First-principles data

formula	system	functional	remark	Cu 2p3/2 core-level binding energy relative to EF (calibrated against one experimental peak) [eV]	Cu 2p3/2 CLS relative to the substrate component [eV]	initial-state Cu 2p3/2 chemical shift referenced to the substrate signal [eV]	screening component of the substrate-referenced copper 2p3/2 binding-energy shift [eV]
adsorbate-free Cu (111) facet	surface Cu atom (bonded to 9 Cu, and to Cl of the adsorbate; level with the adsorbate-free surface's top heavy atom; one of 2 alike) beside intact adsorbed SiCl3, coverage 1.14 per nm²	r2SCAN ΔSCF on r2SCAN+rVV10 geometries	its lab check passed, but had no case like this	932.61	-0.19	-0.32	0.13